DFT results

At the r2SCAN level, the (10$\bar{1}$0) La$_6$MoSb$_2$ surface [P$\bar{6}$2m] shows a work function of 2.9 eV.
At the PBEsol level, the (100) In$_4$LaNaNi$_4$ surface [P2/m] (no spin) shows a work function of 3.0 eV.
At the r2SCAN level, the (100) C15 Laves phase CeIr$_2$ surface shows a work function of 3.5 eV.
According to r2SCAN, the (021) Au$_2$PtY surface [Pmmn] has a work function of 4.2 eV.